{"formula": "*CHNH → *CH + *NH on the Si-terminated (111) facet of NiSi2", "xc": "r2SCAN+rVV10//rev-vdW-DF2", "remark": "the same calculation in rev-vdW-DF2 missed its lab check; the surface itself rearranges", "forward activation barrier from the adsorbed reactant [eV]": 2.05}
{"formula": "wurtzite ZnO", "sg": "P63mc", "case": "Al on Zn's site next to a vacancy of Zn, charge 0, spin 1/2, about C1 symmetry, nucleus: Zn with 4 O at 1.94 to 2.00 Å, 2.0 Å from the atom with the most spin", "xc": "PBEsol on HSE06 geometries", "remark": "the isotropic part lacks core polarization", "a_iso(⁶⁷Zn) [MHz]": -13.9, "b(⁶⁷Zn) (hyperfine convention A∥ = a + 2b) [MHz]": -2.15}
{"formula": "gas-phase dissociation PtMe3 → PtMe2 + CH3", "xc": "B2GP-PLYP-D3(BJ)//ωB97X-D3(BJ)", "remark": "not checked against measurements", "bond dissociation energy at 0 K [eV]": 1.20}
{"formula": "Zn and Mo co-doped wurtzite AlN (25% and 8.33% of cation sites, respectively)", "case": "stress-free, one quasi-random Al32Zn12Mo4N48 cell, single domain", "xc": "HSE06", "remark": "not checked against measurements", "elastic modulus C11 [GPa]": 306, "elastic modulus C12 [GPa]": 119, "elastic modulus C13 [GPa]": 101, "elastic modulus C33 [GPa]": 302, "elastic modulus C44 [GPa]": 88}